Computed values

formula; symmetry; theory; distance to the next valence band [eV]
C12H9ClN2O4; P-1; r2SCAN+rVV10; 0.06
CdMg3Po4; P-43m; r2SCAN+rVV10; 0.00
CuCaCsBr4; P21/m; r2SCAN+rVV10; 0.02
SrCa5P4; C2/m; r2SCAN+rVV10; 0.73
C7H8Br2Pd; Pnma; r2SCAN+rVV10; 0.00
CsCuBeS2; Cmme; r2SCAN meta-GGA; 1.02
PbRb2Cl4F2; C2/m; r2SCAN+rVV10; 0.01
LiZr2N3; Immm; r2SCAN meta-GGA; 0.05
Sn2BiKF8; P2/m; r2SCAN+rVV10; 1.06
Bi3CoO7; Ama2; r2SCAN+U; 0.00
AuCs2Cl; Cmcm; r2SCAN+rVV10; 2.24
Mo2AgYO8; P-1; r2SCAN meta-GGA; 0.74
C14H11FN2O3; Cc; r2SCAN+rVV10; 0.00
Ba2YTaO6; C2/m; r2SCAN meta-GGA; 0.00
Ag2Y2Te3S; Cm; r2SCAN+rVV10; 0.56
AgYCaSe3; Cmcm; r2SCAN meta-GGA; 0.05